A neutral Mn vacancy in MnCo4In in F-43m (24-atom cell) was studied in DFT (PBEsol), where its density of states within about 0.4 eV of the Fermi energy equals 1.228 states/eV per atom, its near-E_F spin polarization equals -50.94 %, its net μ_spin per cell equals 32.59 Bohr magnetons and its highest spin moment of any atom equals 3.346 Bohr magnetons.

Within HSE06 hybrid DFT, Pd2Au in I4/mmm is found to have a density of states within about 0.4 eV of the Fermi energy of 0.739 states/eV per atom.

Within r²SCAN+rVV10, a neutral N interstitial in Nb8Pd in I4/mmm (27-atom cell, Pd-rich) is found to have a formation energy E_f of -2.28 eV.

The (001) surface of FeCoNi in Pnma (11.2 Å film) was studied in MEAM (force field), where its E_surf equals 2.31 J/m2.

Within MS0, a V(Nb)^× center in hexagonal NbAuAl in P63/mmc (36 atoms per supercell) is found to have a density of states within about 0.4 eV of the Fermi energy of 0.626 states/eV per atom.

Within HSE06 hybrid DFT, the (11-20) rhombohedral BaSrCl4 surface in R-3m (10.0 Å slab) is found to have a mean nearest-neighbour (NN) spacing of 2.980 angstrom, a slab thickness between the outermost nuclei of 7.870 angstrom and a min. internuclear distance of 2.883 angstrom.

Within HSE06 hybrid DFT, a V(Sb)^× center in trigonal LiAcSbH in P3m1 (32 atoms per supercell) (remark: doubtful) is found to have a net μ_spin per cell of 0.500 Bohr magnetons and a highest spin moment of any atom of 0.020 Bohr magnetons.

A Sn(Bi) center in cubic Gd3Au3Bi4 in I-43d (sublattice concentration 1/16) was studied in DFT (PBEsol), where its unit-cell parameter a equals 10.05 angstrom, its ⟨d_NN⟩ (dopant site, 3-fold coordination) equals 2.742 angstrom and its volume change per atom equals -0.323 %.

the (110) tetragonal AgInSn2 surface in P4/mmm (9.3 Å slab) was studied in HSE06 hybrid DFT (remark: doubtful: it includes the strain energy of another functional's geometry), where its E_surf equals 0.38 J/m2.

the (010) orthorhombic ErNiC2 surface in Amm2 (4.5 Å slab) was studied in DFT (PBEsol), where its near-E_F spin polarization equals -77.36 % and its highest spin moment of any atom equals 2.462 Bohr magnetons.

tetragonal SrMg2PtIn in I4mm was studied in PET-OMAD-S (machine-learned potential) (remark: without LO-TO splitting), where its maximum zone-center phonon frequency (no LO-TO splitting) equals 266 cm^-1.

A Sc(In) center (site 2 of 2) in orthorhombic cadmium indium selenide in Fmm2 (sublattice concentration 1/8) was studied in DFT (PBEsol) (remark: doubtful: it relaxed to a cell whose proportions differ from the given one's by over 8%), where its energy of substitution equals -2.00 eV.

Within HSE06 hybrid DFT, HfGeO4 in I41/amd is found to have a calculated largest energy gap near the Fermi level of 6.289 eV and a calculated energy of the lowest unoccupied state relative to the highest occupied state of 6.289 eV.

Within DFT (PBEsol), a Cu(i)^× center in tetragonal TiCuSb in I4/mmm (30 atoms per supercell) is found to have a density of states within about 0.4 eV of the Fermi energy of 0.623 states/eV per atom.

trigonal In6TeS3Se2 in P3m1 was studied in DD-r²SCANH, where its calculated largest energy gap near the Fermi level equals 1.177 eV and its calculated energy of the lowest unoccupied state relative to the highest occupied state equals 1.177 eV.

Within AM05, tetragonal Sc2HfZrIr2Co2 in P-4m2 is found to have a calculated band gap of 0.00 eV.

A sheet of Zr3TiTe8 in R-3m (3 layers) was studied in r²SCAN+D3(BJ) (remark: doubtful), where its density of states within about 0.2 eV of the Fermi energy equals 0.209 states/eV per atom.

the (110) tetragonal B2CS surface in I-42d (8.8 Å slab) was studied in r2SCAN meta-GGA, where its CBM depth below vacuum equals 4.12 eV.

cubic ScTiIrNi in F-43m was studied in r2SCAN meta-GGA, where its density of states within about 0.2 eV of the Fermi energy equals 0.797 states/eV per atom and its Fermi-surface average of v_F equals 3.442 10⁵ m/s.

Within r2SCAN meta-GGA, the (100) surface of BaMg3Ga2 in C2/m (7.7 Å film) is found to have a density of states within about 0.2 eV of the Fermi energy of 0.555 states/eV per atom.

A N(C) center (site 3 of 5) in trigonal Nb2Si3C5 in P3m1 (sublattice concentration 1/20) was studied in rev-vdW-DF2 (remark: doubtful: it includes the strain energy of another functional's geometry), where its energy of substitution equals -2.10 eV.

A V(Cu)^× center in pyrite copper disulfide (24-atom simulation cell, S-rich chemical potentials) was studied in MACE-MPA-0 (machine-learned potential), where its formation energy E_f equals 0.56 eV.

the (110) tetragonal V4CrMn surface in P4/mmm (6.1 Å slab) was studied in DFT (PBEsol), where its work function φ equals 4.83 eV.

Within r2SCAN meta-GGA, a V(Ca)^× center in rhombohedral CaScAu4Al2 in R-3m (32 atoms per supercell, pure elements as reference) is found to have a formation energy E_f of 2.57 eV.